When a WSeTe/Mo0.25W0.75S2 van der Waals heterostructure is calculated with r2SCAN+rVV10 with HSE06 band edges, the CBO (top layer relative to the bottom layer) is 0.700 eV. We ran r2SCAN+rVV10 with HSE06 band edges on Ba2PCl(10-14) on BaNiO3(11-20), lattice match 2 and found that its VBO (film relative to the substrate) is 2.00 eV and its CBO (film relative to the substrate) is 0.614 eV. We ran r2SCAN+rVV10 on VIr3(111) on an Al(111) substrate and found that its work of separation is 5.30 J/m², its d_min (film–substrate) is 2.54 Å and its contact potential is 1.19 eV. When Pt(111) on a Ba3As2O8(0001) substrate is calculated with r2SCAN+rVV10 (remark: this method failed a lab check: work of separation), the work of separation is 0.620 J/m². When Os(0001) on Hf-ended SrHfO3(101) (orthorhombic perovskite structure) is calculated with r2SCAN+rVV10 with HSE06 band edges, the electron Schottky barrier is 2.79 eV. When Fm-3m Fe3Al(111) on R-3m Ge4As2Te7(0001) is calculated with r2SCAN+rVV10 (remark: this method failed a lab check: work of separation), the work of separation is 1.91 J/m². When a MgI2/BiOI van der Waals heterostructure is calculated with r2SCAN+rVV10 with HSE06 band edges, the CBO (top layer relative to the bottom layer) is 2.42 eV. When Fm-3m Cu(111) on P-3m1 Er2O2Se(0001) is calculated with r2SCAN+rVV10 with HSE06 band edges (remark: this method failed a lab check: a barrier's change between two metals on one substrate; 4f levels left out), the electron Schottky barrier is 1.70 eV and the hole Schottky barrier is 1.27 eV.